DFT results

formula & method & remark & result \\
\hline
orthorhombic Y3TaO7(110) with a hexagonal BaAgP(0001) overlayer & r2SCAN+rVV10 with HSE06 band edges & - & VBO (BaAgP relative to Y3TaO7) 4.28 eV; CBO (BaAgP relative to Y3TaO7) -0.05 eV \\
trigonal SrSb2O6(10-12) with a monoclinic AlGa3N4(010) [wurtzite (11-20)] overlayer & r2SCAN+rVV10 with HSE06 band edges & - & VBO (AlGa3N4 relative to SrSb2O6) 2.80 eV; CBO (AlGa3N4 relative to SrSb2O6) 1.68 eV \\
P3121 Se(10-10) on F-43m CdS(111)A & r2SCAN+rVV10 with HSE06 band edges & - & VBO (Se relative to CdS) 0.26 eV; CBO (Se relative to CdS) -0.28 eV \\
cubic AlAs(110) with a tetragonal ZnSnP2(110) overlayer & r2SCAN+rVV10 & not checked against measurements & VBO (ZnSnP2 relative to AlAs) 0.24 eV; CBO (ZnSnP2 relative to AlAs) -0.14 eV \\
tetragonal ZnGeAs2(100) with a cubic Ge(100) overlayer, lattice match 2 & HSE06 & this method missed its lab check & VBO (Ge relative to ZnGeAs2) 0.20 eV; CBO (Ge relative to ZnGeAs2) -0.13 eV \\
hexagonal LiO(11-20) with an orthorhombic perovskite GdGaO3(100) overlayer & r2SCAN+rVV10 with HSE06 band edges & 4f levels left out & VBO (GdGaO3 relative to LiO) -0.76 eV; CBO (GdGaO3 relative to LiO) 0.70 eV \\
cubic Rb2TeCl6(111) with a cubic HfO2(111) overlayer & r2SCAN+rVV10 with HSE06 band edges & - & VBO (HfO2 relative to Rb2TeCl6) -0.41 eV; CBO (HfO2 relative to Rb2TeCl6) 1.95 eV \\
P63/mmc LiO(0001) on R-3c GaF3(01-12) & r2SCAN+rVV10 with HSE06 band edges & - & VBO (LiO relative to GaF3) 6.36 eV; CBO (LiO relative to GaF3) 2.96 eV \\
rhombohedral CaCN2(01-12) with a tetragonal K2HgO2(001) overlayer & r2SCAN+rVV10 with HSE06 band edges & - & VBO (K2HgO2 relative to CaCN2) 0.40 eV; CBO (K2HgO2 relative to CaCN2) -1.17 eV \\
tetragonal MgF2(100) with a cubic HfO2(111) overlayer & r2SCAN+rVV10 with HSE06 band edges & - & VBO (HfO2 relative to MgF2) 3.06 eV; CBO (HfO2 relative to MgF2) -1.14 eV \\
tetragonal InGaAs2(100) [zincblende (110)] with a tetragonal AlGaAs2(112) [zincblende (110)] overlayer, lattice match 4 & r2SCAN+rVV10 with HSE06 band edges & not checked against measurements & VBO (AlGaAs2 relative to InGaAs2) -0.47 eV; CBO (AlGaAs2 relative to InGaAs2) 0.72 eV \\
Amm2 La4O4Se3(010) on Pnnm In4Te3(010) & r2SCAN+rVV10 with HSE06 band edges & - & VBO (La4O4Se3 relative to In4Te3) -1.34 eV; CBO (La4O4Se3 relative to In4Te3) 0.42 eV \\